2H-WTe2 (No. 194); G0W0 from r2SCAN, with spin-orbit coupling where it matters, averaged at 300 K, over all directions; mean electron mass by G0W0 0.53 mₑ
(110) cubic Co7Pt surface (No. 225); r²SCAN; surface energy 2.39 J/m²